Within LC-ωPBE-D3(BJ)/SMD//B3LYP-D4, the aqueous cleavage of the Si-N bond of Si(CH3)(NH2)2-NHSiH3 (a cluster model of SiCN) by HF2⁻ with NH4⁺ (3 further explicit waters, etchant at 1 mol/L, its parts already together, associative path) (remark: this method missed its lab check; the change with temperature is unreliable; probably overstates the barrier, as another protonated group would leave first; another path, with a much lower barrier, may be taken instead; ωB97M-V's Si-N barriers are far below those from measured etch rates) is found to have a log10 k (Eyring, per bond, k in s⁻¹, 80 °C, 1 M preassociated etchant) of 7.1.
Within ωB97M-V/SMD//B3LYP-D4, the aqueous cleavage of the Zr-O bond of Zr(OH)3-OSi(OH)3 (a cluster model of a silicate of Zr) by H3PO4 (3 further explicit waters, etchant at 1 mol/L, a path on which the metal first binds the new group) (remark: this method missed its lab check; the metal has fewer neighbors than in many solids, so may react far more easily than its film; the metal may hold too few waters; ωB97M-V's barriers on metals are below measured ones; forms with a further bridge, which can be much lower, were left out) is found to have a log10 k (Eyring, per bond, k in s⁻¹, 25 °C, 1 M etchant) of 4.5.
Within r²SCAN-D4/SMD//B3LYP-D4, aqueous Ge-Si scission with HF2⁻ as the etching species (Ge(SiH3)(OH)F-SiH3 cluster for SiGe) (1 M etchant, 3 more waters treated explicitly, associative channel) (remark: this method missed its lab check; the change with temperature is unreliable; ωB97M-V's barriers for Ge and SiGe are far above those from measured etch rates) is found to have a log10 k (Eyring, per bond, k in s⁻¹, 80 °C, 1 M etchant) of -7.8.
the aqueous cleavage of the Si-N bond of Si(NH2)2(OH)-NH2 (a cluster model of silicon nitride) by HO2⁻ (keeping its O-O bond) (3 further explicit waters, etchant at 1 mol/L, associative path) was studied in LC-ωPBE-D3(BJ)/SMD//B3LYP-D4 (remark: this method missed its lab check; the change with temperature is unreliable; ωB97M-V's Si-N barriers are far below those from measured etch rates), where its log10 k (Eyring, per bond, k in s⁻¹, 80 °C, 1 M etchant) equals 5.4.
Within LC-ωPBE-D3(BJ)/SMD//B3LYP-D4, the aqueous cleavage of the Si-Ge bond of SiH2(GeH3)-GeH3 (a cluster model of SiGe) by HF2⁻ (2 further explicit waters, etchant at 1 mol/L, associative path) (remark: this method missed its lab check; the change with temperature is unreliable; ωB97M-V's barriers for Ge and SiGe are far above those from measured etch rates) is found to have a log10 k (Eyring, per bond, k in s⁻¹, 80 °C, 1 M etchant) of -3.4.
Within ωB97M-V/C-PCM//B3LYP-D4, the aqueous oxidation of the Si-Si bond of Si(OH)3-SiH2BH3⁻ (a cluster model of boron-doped silicon) by peracetic acid (3 extra explicit H2O, [etchant] = 1 M, multistep oxidation pathway) (remark: this method missed its lab check; the change with temperature is unreliable) is found to have a log10 k (Eyring, per bond, k in s⁻¹, 80 °C, 1 M etchant) of -4.0.
Within LC-ωPBE-D3(BJ)/SMD//B3LYP-D4, the F⁻/NH4⁺ etching of the Si-H bond of the SiH(GeH3)2-H cluster (model for SiGe) in water (explicit solvation by 3 extra waters, 1 molar etchant in preassociated form, associative channel) (remark: this method missed its lab check; the change with temperature is unreliable) is found to have a log10 k (Eyring, per bond, k in s⁻¹, 80 °C, 1 M preassociated etchant) of -3.7.
the aqueous cleavage of the Ge-Ge bond of Ge(GeH3)2(OH)-GeH3 (a cluster model of germanium) by F⁻ with NH4⁺ (3 further explicit waters, etchant at 1 mol/L, its parts already together, direct path with no adduct) was studied in PBE0-D3(BJ)/SMD//B3LYP-D4 (remark: this method missed its lab check; the change with temperature is unreliable; ωB97M-V's barriers for Ge and SiGe are far above those from measured etch rates), where its log10 k (Eyring, per bond, k in s⁻¹, 80 °C, 1 M preassociated etchant) equals -7.5.
Within ωB97M-V/SMD//B3LYP-D4, the aqueous cleavage of the Ta-O bond of TaO(OH)2-OTaO(OH)2 (a cluster model of Ta2O5) by water (helped by NH3) (3 further explicit waters, etchant at 1 mol/L, hydrolysis) (remark: this method missed its lab check; the change with temperature is unreliable; rough, as its top isn't a saddle; the metal has fewer neighbors than in many solids, so may react far more easily than its film; the metal may hold too few waters; ωB97M-V's barriers on metals are below measured ones; forms with a further bridge, which can be much lower, were left out) is found to have a log10 k (Eyring, per bond, k in s⁻¹, 80 °C, 1 M etchant) of 2.9.
Within r²SCAN-D4/SMD//B3LYP-D4, aqueous H2O2/H3O⁺ oxidation of the Ge-Si bond in the SiGe model cluster GeH2(SiH3)-SiH3 (3 extra waters included explicitly, relative to the preassociated etchant at 1 M, single-step oxidation path) (remark: this method missed its lab check; the change with temperature is unreliable; another saddle is lower in this method; ωB97M-V's barriers for Ge and SiGe are far above those from measured etch rates) is found to have a log10 k (Eyring, per bond, k in s⁻¹, 80 °C, 1 M preassociated etchant) of -3.1.
the aqueous cleavage of the Hf-O bond of Hf(OH)3-OY(OH)2(H2O) (a cluster model of doped or mixed HfO2) by HF (1 M etchant, 3 more waters treated explicitly, bond from the metal to the incoming group forms first) was studied in r²SCAN-D4/SMD//B3LYP-D4 (remark: this method missed its lab check; the change with temperature is unreliable; a structure keeps a stray imaginary mode; the metal has fewer neighbors than in many solids, so may react far more easily than its film; the metal may hold too few waters; ωB97M-V's barriers on metals are below measured ones; forms with a further bridge, which can be much lower, were left out), where its log10 k (Eyring, per bond, k in s⁻¹, 80 °C, 1 M etchant) equals 5.4.
the aqueous cleavage of the B-O bond of B(OH)2-OSi(OH)3 (a cluster model of borosilicate glass) by water (4 further explicit waters, in pure water, associative path) was studied in LC-ωPBE-D3(BJ)/SMD//B3LYP-D4 (remark: this method missed its lab check; the change with temperature is unreliable), where its log10 of the Eyring rate constant per bond (s⁻¹) in pure water at 80 °C equals 3.4 and its log10 of the Eyring rate constant per bond (s⁻¹) in pure water at 160 °C equals 3.2.